{"formula": "Si(NMe2)4 adsorbed on hydroxylated α-Al2O3(0001), with 15.3 bridging OH per nm²", "case": "adsorbed without dissociation, 0.73/nm²", "xc": "rev-vdW-DF2//r2SCAN+rVV10", "remark": "not checked against measurements", "electronic adsorption energy ΔE_ads, exothermic negative [eV]": -0.79}
{"formula": "amorphous form of Ga₂O₃", "case": "O atom (of a hydroxyl; neighbours Ga at 1.86 Å (which has 4 O), Ga at 1.96 Å (5 O); H at 0.994 Å; 0.99 Å from the defect) at interstitial H (charge +1; as a hydroxyl; nearest metals Ga at 2.4 Å, Ga at 2.5 Å, Ga at 2.6 Å, Ga at 2.7 Å and Ga at 3.2 Å), broadened by 1 eV, energy scale aligned to the experimental peak of ZnO", "xc": "r2SCAN with a full core hole", "remark": "not checked against measurements; a learned potential made the glass", "oxygen K-edge photoabsorption cross section at peak 1 of 2 [Mb]": 1.12, "oxygen K-edge photoabsorption cross section at peak 2 of 2 [Mb]": 1.43}